Computed values

Q: What does MACE-MPA-0 (machine-learned potential) give for a Bi-for-Ca substitution (Bi_Ca) in cubic pyrochlore calcium pyrotantalate (substituted fraction x = 1/8)?
A: The energy of substitution is 4.83 eV.

Q: What does mBEEF give for Mo₆Ti (C2/m)?
A: The computed energy gap is 0.00 eV.

Q: What does DFT (PBEsol) give for a (112̄0)-oriented surface of AgInSn (R3m) (5.0 Å thick film)?
A: The γ_surf is 0.53 J/m².

Q: What does mBEEF give for Cu15In4 (P4/mmm)?
A: The average DOS within approximately ±0.4 eV of the Fermi level is 0.299 states/eV per atom.

Task: estimate the HSE06 hybrid DFT result for wolframite-type magnesium molybdate (remark: doubtful).
Answer: direction-averaged hole mass mh (harmonic mean) 2.296 mₑ

Task: estimate the DFT (PBEsol) result for Ge₃O₉PbSi (P6̄c2) (remark: doubtful: the cell and its end members may not have kept one structure).
Answer: mixing enthalpy with respect to P6̄c2 PbSi₄O₉ and P6̄c2 PbGe₄O₉ 27.90 meV/atom

Task: estimate the r2SCAN meta-GGA result for GaNi₂Pt (I4̄m2).
Answer: lattice parameter along the a axis 3.751 Å and lattice parameter c 7.082 Å

Task: estimate the r2SCAN meta-GGA result for a Hf-for-Ta substitution (Hf_Ta) in MoTaW₂ (P4/mmm) (substituted fraction x = 1/8).
Answer: lattice parameter along the a axis 3.193 Å, lattice parameter c 6.414 Å, average distance from the impurity site to the 8 nearest atoms 2.818 Å and lattice volume change on a per-atom basis 0.456 %